Simulation summary

| Compound | Space group | Case | Theory | Remark | Result |
|---|---|---|---|---|---|
| AgCuCdSnSe4 | I-4 | - | r²SCAN+rVV10 | - | atomic volume 26 Å³ per atom |
| In3GaF6 | Fmmm | p-type carriers | r²SCAN + spin-orbit coupling | The undoped crystal's own electrons and holes change the coefficient by 10 μV/K or more up to 10¹⁸ per cm³ at 900 K, and the second set's often at heavier doping and lower temperature too. Those values hang on the gap, and on giving electrons and holes the same relaxation time. r2SCAN usually makes a gap too narrow. HSE06 gives these bands a gap of 1.83 eV | S at carrier concentration 1e+18 cm⁻³ and T = 300 K 570 uV/K; S at carrier concentration 1e+19 cm⁻³ and T = 300 K 372 uV/K; S at carrier concentration 1e+20 cm⁻³ and T = 300 K 176 uV/K; S at carrier concentration 1e+21 cm⁻³ and T = 300 K 49 uV/K |
| Tl2Se3 | C2/c | - | r²SCAN + spin-orbit coupling | The undoped crystal's own electrons and holes change the coefficient by 10 μV/K or more up to 10¹⁸ per cm³ at 600 K and up to 10¹⁹ at 900 K, and the second set's often at heavier doping and lower temperature too. Those values, of which some even have their sign reversed, hang on the gap, and on giving electrons and holes the same relaxation time. r2SCAN usually makes a gap too narrow. HSE06 gives these bands a gap of 0.97 eV | intrinsic carrier density at 600 K 6.2e+16 per cm³; intrinsic carrier density at 900 K 1.7e+18 per cm³ |
| InAlS2 | C2/c | - | HSE06 + spin-orbit coupling | - | Seebeck coefficient S (undoped, DOS scattering, 600 K) -748 uV/K; Seebeck coefficient S (undoped, DOS scattering, 900 K) -504 uV/K |
| Ba3SrMg2Si4O14 | Cm | - | r²SCAN | - | maximum polar-mode LO frequency ω_LO 1059 cm^-1 |
| Ba4Nb2WO12 | R3m | T/K = 600 | r²SCAN | - | cubic-to-harmonic force ratio in percent at classical thermal displacements 22; four-phonon scattering as a percentage of all scattering of heat-carrying phonons 17; percentage of lattice thermal conductivity from wave-like tunnelling 51 |
| H-LaBO3 | - | electron carriers | HSE06 + spin-orbit coupling | - | maximum power factor per unit relaxation time (PF/τ) at 300 K 13 ×10¹⁰ W/(m K² s); maximum power factor per unit relaxation time (PF/τ) at 600 K 26 ×10¹⁰ W/(m K² s); maximum power factor per unit relaxation time (PF/τ) at 900 K 37 ×10¹⁰ W/(m K² s) |
| BaCaAs2 | P-62m | electrons | r²SCAN + spin-orbit coupling | The undoped crystal's own electrons and holes change the coefficient by 10 μV/K or more up to 10¹⁸ per cm³ at 300 K, up to 10¹⁹ at 600 K and up to 10²⁰ at 900 K, and the second set's often at heavier doping and lower temperature too. Those values hang on the gap, and on giving electrons and holes the same relaxation time. r2SCAN usually makes a gap too narrow. HSE06 gives these bands a gap of 0.46 eV | S at carrier concentration 1e+18 cm⁻³ and T = 900 K -172 uV/K; S at carrier concentration 1e+19 cm⁻³ and T = 900 K -183 uV/K; S at carrier concentration 1e+20 cm⁻³ and T = 900 K -206 uV/K; S at carrier concentration 1e+21 cm⁻³ and T = 900 K -53 uV/K |